Calculations on a Pca2_1 Hf₀.₅Zr₀.₅O₂ (010) slab in vacuum (6 cation layers) (polar axis c, Hf and Zr in alternate planes, 2×1 cell, bare, doped with 1 La for Hf and 1 interstitial H per 53 Å² cell, dopants in the outermost cation layer) with one-shot HSE06 on r²SCAN+rVV10 orbitals and geometries (remark: not checked against measurements; the k-mesh can miss a band edge) yield an E_vac − E_VBM at the surface closest to the dopants of 7.09 eV, an IP (far surface) of 8.85 eV, a dopant-side electron affinity of 1.86 eV, an electron affinity χ on the far side of the film of 3.62 eV and a calculated bandgap (counting any surface states) of 5.23 eV.
Calculations on TiSi₂ (Cmcm) (C49 structure, axes a < c < b, in shear on (001) along [100], other stresses relaxed) with r2SCAN meta-GGA yield a minimum eigenvalue of the acoustic tensor at 10.5% shear strain of 74.6 GPa and a minimum eigenvalue of the acoustic tensor at 14% shear strain of 55.7 GPa.
Calculations on the Y_Al–C_N center in wurtzite AlN (P6₃mc) (charge 0, spin 1/2, about C3v symmetry, nucleus: N with 4 Al at 1.88 to 1.90 Å, 2.88 Å from the atom with the most spin, mean of 3 alike) with HSE06 hybrid DFT yield a ¹⁴N A-tensor eigenvalue of smallest magnitude of 4.70 MHz, a nitrogen-14 hyperfine interaction tensor eigenvalue with the middle absolute value of 4.77 MHz, a ¹⁴N hyperfine A-tensor eigenvalue with the largest absolute value of 12.3 MHz and a core-polarization correction to the ¹⁴N Fermi-contact hyperfine coupling of -2.32 MHz.
Calculations on the elementary step CC(O)CHCO* + * → OCCHCO* + C* on Rh(100) with optB88-vdW//rev-vdW-DF2 (remark: the same calculation in rev-vdW-DF2 missed its lab check) yield an activation barrier relative to the adsorbed reactant of 0.84 eV.
With r2SCAN meta-GGA, we obtain for Ti solute at the Σ5(310)[001] STGB in bcc W (substituting on the most compressed W site, one solute atom per 0.79 nm²) (remark: this method missed its lab check) a segregation energy from substitutional solution in bulk tungsten (negative when the solute is bound) of 0.15 eV.
With r2SCAN meta-GGA, we obtain for Ga on Mg's site next to Sc on Mg's site in MgO (Fm-3m) (charge 0, atom: Sc with 6 O at 2.11 to 2.27 Å, part of the defect) a QTAIM atomic charge of Sc in the ground state of 1.95 e.
With HSE06 hybrid DFT, we obtain for Ni_Zr in baddeleyite (ZrO₂) (charge 0, spin 1, about C1 symmetry, nucleus: Zr with 7 O at 2.05 to 2.28 Å, 3.87 Å from the atom with the most spin) (remark: hardly checked against measurements for such a metal; a lower, rearranged state exists; the isotropic part is numerically unsure by about 3 MHz; the isotropic part lacks core polarization) a ⁹¹Zr Fermi contact term A_iso of 5.07 MHz.
With DLPNO-CCSD(T)/CBS//B3LYP-D4 plus ωB97M-V/SMD solvation, we obtain for the aqueous oxidation of the Si-H bond of SiH(SiH3)2-H (a cluster model of silicon) by HO2⁻ (no further explicit waters, etchant at 1 mol/L, multistep oxidation) (remark: this method missed its lab check; with so few waters the separated reactants lie too high, so the etchant seems too reactive) a relative Gibbs energy of the pre-reactive complex (25 °C, separated reactants as zero) of 24.8 kJ/mol, a free energy of the adduct intermediate relative to the isolated reactants at 25 °C of -3.7 kJ/mol, a ΔG(TS2) vs. separated reactants (H–O forming, Si–H and O–O breaking, 25 °C) of 38.8 kJ/mol and a ΔG(separated reactants → product complex) at 25 °C of -436.7 kJ/mol.
With HSE06 hybrid DFT, we obtain for P_O in rhombohedral YOF a nearest-neighbour P–O distance, charge state +7 of 1.53 Å, a displacement of P from the lattice site in charge state +7 of 2.46 Å and a displacement of P from the lattice site in charge state +5 of 2.39 Å.
Calculations on a Ti atom (in Br3Ti; bonded to 3 Br, and to 4 Si and 3 Co of the surface) of reacted TiBr4 (split into Br3Ti (on Co and Si) and Br (on Co and Si)) on clean CoSi₂(111) surface with Si–Co–Si trilayer termination (coverage 0.91 per nm²) with r²SCAN on r²SCAN+rVV10 geometries (remark: other products may be lower) yield an atoms-in-molecules (AIM) charge on Ti in the ground state of 1.57 e, a final-state partial charge on Ti from Bader analysis, including the charge of the core hole of 1.18 e and a gain in QTAIM electron population of the adsorbate due to the core hole (exaggerates the charge transfer) of 1.30.
Calculations on MnP-type RhSi(011), Si termination, with C in a subsurface interstitial site (axes b < a < c, 1.3 C atoms/nm², most stable site 2.15 to 4.3 Å deep) with rev-vdW-DF2 (remark: a whole plane shifted sideways, so it may depend on the slab's size) yield a C local vibrational mode (LVM) frequency, lowest of three, host frozen of 384 cm^-1, a frequency ν of the second stiffest of the three localized C modes with the host held fixed of 477 cm^-1 and a vibrational wavenumber of C in the frozen host (highest of its three modes) of 778 cm^-1.
With r2SCAN meta-GGA, we obtain for a monolayer of SnS-type Si₂SeTe whose upper sublayer holds Si and Se and whose lower sublayer holds Si and Te (uniform polarization reversal at fixed lattice) (remark: not checked against measurements; the gap closes away from the polar form, so it's sensitive to the k-mesh) an E_barrier (polarization switching) of 611.54 meV per 4-atom cell.
With r2SCAN meta-GGA, we obtain for the Hᵢ–Zn_Ga center in ZB GaAs (charge 0) a 2-atom average of the Ga net atomic charge (Bader) at 4.4 Å from the defect center of 0.66 e.
With LAK on r²SCAN geometries, we obtain for an O atom (bonded to 3 Zn; 3.95 Å from the defect) at interstitial H (charge +1; as a hydroxyl; nearest metals Zn at 2.6 Å, Zn at 2.6 Å, Zn at 2.7 Å, Zn at 3.1 Å and Ga at 3.4 Å) in amorphous Ga-Zn oxide (Ga:Zn = 1:5) (remark: such values missed their lab check; a learned potential made the glass; includes a lasting rearrangement of the glass) a ¹⁷O NMR quadrupolar coupling parameter C_Q of 4.47 MHz.
Calculations on Zr on Hf's site next to interstitial N in monoclinic HfO2 (P21/c) (charge -1, on the O site with 3 Hf at 2.04 to 2.14 Å, atom: O with 1 N at 1.51 Å, 2 Hf at 2.10 to 2.30 Å and 1 Zr at 2.19 Å, 1.5 Å from the defect) with PBEsol ΔSCF on r²SCAN geometries (remark: such values missed their lab check) yield an O 1s XPS chemical shift vs. the equivalent site in the defect-free crystal of 1.40 eV and an O 1s BE shift referenced to the mean over O sites in the pristine host of 1.16 eV.
With optB86b-vdW on r²SCAN geometries, we obtain for molybdenum impurity atoms dissolved in Al (Fm3̄m) (remark: the same calculation in r2SCAN missed its lab check on differences between solutes) an equilibrium vacancy-mechanism diffusion activation energy Q, measured from its lowest-energy site of 2.73 eV.
Calculations on a B atom (bonded to 3 F, and to O of the surface) of intact adsorbed BF3 on Si₃N₄(0001) (β phase, OH: 6.0 nm⁻², NH: 6.0 nm⁻²) (coverage 0.67 per nm²) with r²SCAN ΔSCF on r²SCAN+rVV10 geometries (remark: its lab check passed, but had no case like this; the surface is metastable, as it has a lower form; a bond of the surface opens) yield a B 1s BE (vs. E_vac of the adsorbate-free surface, one-point calibration to experiment) of 199.04 eV.
Calculations on the reaction Si-O + H2 → Si-H + H-O of one molecule with one Si-O bond in ZrSiO₄ in non-crystalline form (at one 1.67 Å bond picked as typical, with the attacked Si bonded to 4 O, and the leaving O to 1 Si and 2 Zr at angles of 126° and 129° to the bond) with rev-vdW-DF2 on r²SCAN+rVV10 geometries (remark: barely checked against measurements; a learned potential made the glass; probably about 0.2 eV too low, to judge by coupled cluster on molecules; the search is unsure in glasses with a metal; includes the molecule's move from another atom, where it may react more easily) yield an activation barrier ΔE‡ referenced to the molecule's most stable precursor state at the bond of 2.13 eV.
Calculations on a Mo atom (bonded to 4 N, and to Ru of the surface) of intact adsorbed Mo(NtBu)2(NMe2)2 on pristine ruthenium (0001) substrate (coverage 0.63 per nm²) with r²SCAN on r²SCAN+rVV10 geometries (remark: partly dissociated, with a bond stretched by over 18%) yield an atoms-in-molecules (AIM) charge on Mo in the ground state of 1.69 e, a final-state partial charge on Mo from Bader analysis, including the charge of the core hole of 1.26 e and a gain in QTAIM electron population of the adsorbate due to the core hole (exaggerates the charge transfer) of 1.13.
Calculations on the Si_C–F_C center in 4H-SiC (4H polytype, charge 0, spin 1/2, on the quasi-cubic site of C and the quasi-cubic site of C, about C1 symmetry, nucleus: C with 4 Si at 1.86 to 1.91 Å, 4.98 Å from the atom with the most spin) with DD-PBE0 on HSE06 geometries yield an isotropic HFCC for ¹³C of 31.1 MHz, an anisotropic ¹³C HFC A_aniso (A∥ = A_iso + 2A_aniso) of 4.84 MHz and a site spin magnetisation (Voronoi-cell integration) of 0.044 electrons.
With ωB97X-D3(BJ), we obtain for gaseous YH(NMe2)2⁺ (doublet, cation of: bis(dimethylamido)hydridoyttrium) a stockholder (Hirshfeld) charge on Y of 0.94 e, a Hirshfeld charge of the lone H atom attached to the central Y atom of -0.24 e, an algebraically smallest sum of Hirshfeld atomic charges over one N(CH₃)₂ ligand of -0.09 e, a highest sum of Hirshfeld atomic charges within one dimethylamido ligand of 0.38 e, a Hirshfeld spin on Y of 0.03 and a Hirshfeld spin population on the terminal H atom bonded to the central Y of 0.00.
Calculations on Gd/Si co-doped HfO₂ (12.5/6.25 cat.%, antipolar o-phase, Pbca) with 3.12% of its O sites vacant for charge balance (stress-free, one quasi-random Hf26Gd4Si2O62 cell) with r2SCAN meta-GGA (remark: not checked against measurements; the polar phase is strongly distorted) yield an energy difference from the polar Pca2_1 phase, E − E(Pca2_1) of 9.0 meV per formula unit.
Calculations on Cr solute atom at the Σ9 (221) symmetric tilt grain boundary about the [11̄0] axis in body-centred cubic Mo (substituting for Mo 0.8 Å from the boundary plane, one solute atom per 0.89 nm²) with r2SCAN meta-GGA (remark: this method missed its lab check) yield a segregation energy from substitutional solution in bulk molybdenum (negative when the solute is bound) of -0.33 eV.
With binary-encounter-Bethe (BEB) theory on G0W0 levels//ωB97X-D3(BJ), we obtain for gaseous IF4 (name: iodine tetrafluoride) (remark: not checked against measurements) an electron-impact total ionization cross section (TICS) at 100 eV of 8.77 Å², an electron-impact total ionization cross section (TICS) at 200 eV of 7.91 Å², an electron-impact total ionization cross section (TICS) at 500 eV of 5.16 Å² and an electron-impact total ionization cross section (TICS) at 1000 eV of 3.26 Å².
With r2SCAN meta-GGA, we obtain for diffusion of the interstitial B along the coincidence interface of tetragonal WSi2(110) with Ti-terminated TiN(111) (matched at 4:9 surface cells, rotated by 0.2°, TiN strained by 1.2% and 0.4%) (remark: this method missed its lab check; an idealized interface) an activation energy for migration along [1̄11] of 2.57 eV, a migration energy barrier for the in-plane direction perpendicular to [1̄11] of 2.57 eV, a migration barrier along the easiest direction, referenced to bulk of 0.85 eV and a migration barrier in the easiest direction minus the bulk's, plus the segregation energy of -1.33 eV.
Calculations on an O atom (bonded to 2 Ga and 1 Zn; 3.71 Å from the defect) at interstitial H (charge -1; as a hydroxyl; nearest metals Ga at 2.4 Å, Ga at 2.4 Å, Ga at 2.7 Å, Zn at 2.8 Å and Ga at 3.1 Å) in amorphous Ga-Zn oxide (Ga:Zn = 2:1) with r2SCAN meta-GGA (remark: such values missed their lab check; a learned potential made the glass; metals trap two of the electrons; includes a lasting rearrangement of the glass) yield a ¹⁷O NMR quadrupolar coupling parameter C_Q of 5.39 MHz and a quadrupolar asymmetry of 0.34.
Calculations on the gas-phase ligand exchange Pt(CH3)2(cod) + TiCl4 → Pt(CH3)(cod)Cl + Ti(CH3)Cl3 (cod: 1,5-cyclooctadiene) with r²SCAN-D4//ωB97X-D3(BJ) (remark: not checked against measurements) yield a ΔrH(298 K) of 41.1 kJ/mol.
With LAK on r²SCAN geometries, we obtain for an In atom (bonded to 5 O; 3.28 Å from the defect) at an O vacancy (charge +2; the missing O was bonded to 2 In, 1 Ga and 1 Zn; nearest metals Ga at 1.6 Å, Zn at 1.9 Å, In at 2.5 Å, In at 2.7 Å and In at 3.3 Å) in In-Ga-Zn oxide (amorphous, 2:1:2 metal atomic ratio) (remark: such values missed their lab check, which had only other elements; a learned potential made the glass; includes a lasting rearrangement of the glass) a C_Q(¹¹⁵In) of 106 MHz.
With DFT (PBEsol), we obtain for the band of the symmetric Si-C stretch of CH3 bonded to Si (mixed with the symmetric Si-O stretch of O bonded to two Si; one mode per cell) at the reacting site before the step O-SiMe3* + HfCl4 → O-HfCl3* + SiMe3Cl (earlier: SiMe3(NMe2) binds at O-H and loses NMe2 as HNMe2) on SiO₂(101) (α-cristobalite, 4.9 single silanols/nm²) (1.6 nm² cell) (remark: not checked against measurements; less sure, as it couples to atoms that were held; rough, from few k-points) an absolute IR intensity A per cell (E ∥ surface, both directions summed) of 1.7 km/mol.
With DFT (PBEsol), we obtain for a cluster of 2 platinum atoms on an octahedrally coordinated (1T) PtSe₂ monolayer (lowest form found, unreacted with the surface) (remark: the same calculation in r2SCAN+rVV10 missed its lab check; rests on an intact structure that is metastable against reacting with the surface) a −E_form per atom of the adsorbed cluster, relative to isolated adatoms (positive = stable) of 0.32 eV, a detachment energy of one atom to an isolated adatom of 0.64 eV and a formation energy per atom with respect to bulk metal of 2.43 eV.
With HSE06 hybrid DFT, we obtain for the S_Si–Au_Si center in diamond cubic Si (Fd3̄m) (charge +1, spin 1, about C3v symmetry, nucleus: Si with 4 Si at 2.35 to 2.36 Å, 7.7 Å from the atom with the most spin, mean of 6 alike) (remark: the ground state is unsure) a site spin magnetisation (Voronoi-cell integration) of 0.015 electrons, a local s-channel spin population (PAW-sphere projection) of 0.001 electrons, a net p-electron spin within the atom's projector augmented-wave sphere of 0.006 electrons and a d-orbital spin population in the atom's PAW sphere of 0.001 electrons.
With RPBE at r²SCAN's lattice, we obtain for the Si_Al–C_As center in zinc-blende AlAs (F4̄3m) (charge 0, C3v symmetry) (remark: further local modes may be missing) a C–Si bond length at the defect (64-site supercell, single k-point) of 1.917 Å.